DFT results

MoBiI$_4$Br$_2$ [C2] was studied in r2SCAN+rVV10, where its calculated band-gap energy equals 2.14 eV.